Ca6AlPbO2 in Fm-3m
functional: HSE06 hybrid DFT
mean atomic volume: 23 Å³/atom

TiRuAl5 in P4/mmm
functional: HSE06 hybrid DFT
mean atomic volume: 16 Å³/atom